4-layer WS2 nanosheet with mixed stacking (AbA BcB CbC BaB), stacking listed bottom to top, anions in uppercase
functional: optB86b-vdW
remark: not checked against measurements
spacing between the facing atomic planes of layers 1 and 2 (from the bottom): 3.066 Å
spacing between the facing atomic planes of layers 2 and 3 (from the bottom): 3.072 Å
spacing between the facing atomic planes of layers 3 and 4 (from the bottom): 3.067 Å

3-layer stack of BN in Ab Bc Ca stacking, stacking listed bottom to top, anions in uppercase
functional: optB86b-vdW
remark: not checked against measurements
spacing between the facing atomic planes of layers 1 and 2 (from the bottom): 3.259 Å
spacing between the facing atomic planes of layers 2 and 3 (from the bottom): 3.259 Å